an isolated pair of neutral Be and Ne atoms, lowest electronic state found, classical scattering by the repulsive part of the potential, by centre-of-mass energy; scalar-relativistic r²SCAN (remark: not checked against measurements); diffusion cross section at 100 eV: 1.24 Å²; diffusion cross section at 300 eV: 0.607 Å²; diffusion cross section at 1000 eV: 0.199 Å²; diffusion cross section at 3000 eV: 0.0627 Å²
K + Ge system (two neutral atoms in free space), energies in the center-of-mass system, classical scattering by the repulsive branch of the lowest state identified; scalar-relativistic CCSD(T) (remark: not checked against measurements); diffusion cross section at 100 eV: 3.84 Å²; diffusion cross section at 300 eV: 2.19 Å²; diffusion cross section at 1000 eV: 1.08 Å²; diffusion cross section at 3000 eV: 0.531 Å²